Q: What does r²SCAN+D4 give for HgV$_2$O$_6$ (mercury(II) metavanadate) in Pbca?
A: The total magnetic moment per atom is 0.00 μ_B/atom.